Calculated properties

Task: estimate the DFT-r2SCAN result for Zr4CuSi (P4/mcc).
Answer: minimum Cu–Cu interatomic distance 2.62 Å, minimum Si–Si interatomic distance 2.62 Å and nearest-neighbour Zr–Si distance 2.82 Å